Ge(100)-(2×1), with one H on each dimer atom, etch step (*Ge)Ge(OH)3 + H2O(g) + NH3(g) → *GeH + Ge(OH)4(g) + NH3(g) (H2O breaking the last Ge-Ge back bond, with NH3 as the proton's relay; once the site has reacted with 2 H2O), 1.28 nm² cell | HSE06-D3(BJ)//r2SCAN+rVV10 (remark: its k-points omit Γ, so the gap may be too wide) | theoretical band gap of the thin slab before the reaction step, including surface states 1.86 eV | vacuum-referenced highest occupied eigenvalue of the slab prior to the step -5.09 eV | vacuum-referenced lowest unoccupied eigenvalue of the slab prior to the step -3.23 eV